Calculated properties

Formula & Symmetry & Case & Theory & Remark & Net magnetic moment [μB/atom] \\
\hline
ScFe$_5$ & P6/mmm & - & r2SCAN meta-GGA & - & 1.94 \\
NdOI & P4/nmm & - & PBEsol+SOC & doubtful: the differences between the cells may be largely numerical noise or rounding & 0.99 \\
NdBi2O4I & P4/mmm & - & DFT (PBEsol) & - & 0.37 \\
Sr$_2$FeAuO$_6$(11$\bar{2}$0) slab & R$\bar{3}$ & slab thickness = 8.4 Å & r2SCAN meta-GGA & not the ground state & 0.30 \\